Computed values

## bismuth selenide (0001) covered by monoclinic molybdenum dioxide (010)
r2SCAN+rVV10 with HSE06 band edges results
remark: this method failed a lab check: a barrier's change between two metals on one substrate
EF − Ev at the interface: 0.105 eV

## platinum(111) on a Te2SO7(110) substrate
r2SCAN+rVV10 results
remark: this method failed a lab check: work of separation
interfacial work of separation: 0.946 J m⁻²

## bilayer with bismuth oxychloride on top of PtSSe
r2SCAN+rVV10 with HSE06 band edges results
conduction band offset of the top layer with respect to the bottom layer: -0.789 eV

## VTc(111) on a gadolinium niobate (010) substrate
r2SCAN+rVV10 results
remark: this method failed a lab check: work of separation
interfacial work of separation: 1.69 J m⁻²